Simulation summary

HSEsol gives Ag16Cd7SnSi8Se24S8 (Cm) a theoretical band gap including spin-orbit coupling of 1.63 eV, a crystal density of 5.39 g cm⁻³ and a decomposition energy ΔE_d (compound minus competing phases) of 33 meV atom⁻¹.
r2SCAN gives ordered Hf0.5Zr0.5Ni (Pmma) a mean E_vac for a set of vacancies of 2.22 eV.